We ran HSEsol on NbIr<sub>3</sub>(10-10) in P6<sub>3</sub>/mmc (9.6 Å film) and found that its calculated electronic band gap is 0.00 eV. We ran r²SCAN on Zr<sub>6</sub>InC(11-20) in R-3 (12.8 Å film) and found that its calculated electronic band gap is 0.00 eV. We ran PBEsol on ScV<sub>3</sub>O<sub>6</sub> in R3 and found that its calculated electronic band gap is 0.00 eV. When BaRh<sub>2</sub>In(10-10) in R-3m (6.7 Å film) is calculated with HSE06, the calculated electronic band gap is 0.00 eV. We ran AM05 on Sc<sub>2</sub>MnRh<sub>3</sub> in P-3m1 and found that its calculated electronic band gap is 0.00 eV. When La<sub>4</sub>Au<sub>2</sub>Ag<sub>3</sub>(11-20) in P-3m1 (10.2 Å film) is calculated with HSE06, the calculated electronic band gap is 0.00 eV. When Ca<sub>2</sub>LaAg<sub>2</sub>Ge<sub>2</sub>(11-20) in R-3m (6.8 Å film) is calculated with r²SCAN+SOC, the calculated electronic band gap is 0.00 eV. When ZrTa<sub>2</sub>SiC<sub>4</sub>(11-20) in P3m1 (8.4 Å film) is calculated with r²SCAN, the calculated electronic band gap is 0.00 eV. We ran PBEsol+DMFT on RuCo<sub>4</sub>InGa<sub>2</sub> in I4/mmm and found that its calculated electronic band gap is 0.00 eV. When a 2D sheet of Sn<sub>4</sub>PtS<sub>8</sub>Se<sub>2</sub> in Cm (2 layers) is calculated with HISS, the calculated electronic band gap is 2.27 eV. When ordered Cs<sub>0.2</sub>Rb<sub>0.8</sub>F in C2/m is calculated with optPBE-vdW, the calculated electronic band gap is 5.52 eV. When V<sub>3</sub>B<sub>3</sub>C(0 0 1) in Cmcm (4.4 Å film) is calculated with HSE06, the calculated electronic band gap is 0.00 eV. When Ta<sub>2</sub>Nb<sub>3</sub>VGe<sub>4</sub> in Amm2 is calculated with PBEsol, the calculated electronic band gap is 0.00 eV. When KTbS<sub>2</sub> in R-3m is calculated with HSE06 (remark: doubtful: the k-points may have missed a band edge, or a crossing of bands), the calculated electronic band gap is 3.17 eV. When a (11-20) film of BaAg2Al (about 11 Å thick (on the ordered crystal's own axes), with Li for the outermost Ag) is calculated with HSE06, the calculated electronic band gap is 0.00 eV. When LaPdAg<sub>2</sub>In<sub>4</sub>(10-10) in R-3m (6.7 Å film) is calculated with vdW-DF3-opt1, the calculated electronic band gap is 0.00 eV. When AgCrTe<sub>2</sub>(11-20) in R-3m (3.9 Å film) is calculated with HSE06, the calculated electronic band gap is 0.00 eV. When K2S3 in Cmc21 is calculated with HSE06, the calculated electronic band gap is 2.49 eV. We ran PBEsol on ZrTiN(1 0 0) in Pmmn (9.5 Å film) and found that its calculated electronic band gap is 0.00 eV. When the (1 0 0) surface plane of RbCaCl<sub>3</sub> (rubidium calcium trichloride) in P4/mbm (11.1 Å film) is calculated with HSE12, the calculated electronic band gap is 6.49 eV. We ran LDA on Ca<sub>2</sub>LaN<sub>2</sub> in C2/m and found that its calculated electronic band gap is 0.00 eV. When ZrScPd16 in C2/m is calculated with HSE12s, the calculated electronic band gap is 0.00 eV. When VNiSi(0 1 0) in Pnma (5.3 Å film) is calculated with BEEF-vdW (remark: doubtful), the calculated electronic band gap is 0.00 eV. We ran PBEsol on CoNi<sub>2</sub>Sn<sub>4</sub>(0 0 1) in C2/m (15.0 Å film) and found that its calculated electronic band gap is 0.00 eV. We ran r²SCAN on Sn2Cd2PbSeTe4 in Cmmm and found that its calculated electronic band gap is 0.00 eV. We ran HISS+SOC on the (110) surface of Sr2OTe in Cmcm (8.1 Å film) and found that its calculated electronic band gap is 3.03 eV. When Sc<sub>3</sub>S<sub>2</sub>(0001) in R-3c (8.8 Å film) is calculated with HSE06, the calculated electronic band gap is 0.00 eV. When Cs<sub>2</sub>TaVCl<sub>12</sub> in P2/m is calculated with sX-LDA, the calculated electronic band gap is 2.08 eV. When PuIr<sub>2</sub>Si<sub>2</sub>(1 0 0) in P4/nmm (6.1 Å film) is calculated with r²SCAN (remark: not the ground state), the calculated electronic band gap is 0.00 eV. When the (11-20) surface of IrCo in P-6m2 (4.0 Å film) is calculated with PBEsol, the calculated electronic band gap is 0.00 eV. When Pt<sub>2</sub>SeS<sub>2</sub>Te in P1 is calculated with HSE06+D3(BJ), the calculated electronic band gap is 0.00 eV. When TaMo<sub>3</sub>CN(1 0 0) in Imm2 (8.5 Å film) is calculated with MS-PBEl, the calculated electronic band gap is 0.00 eV.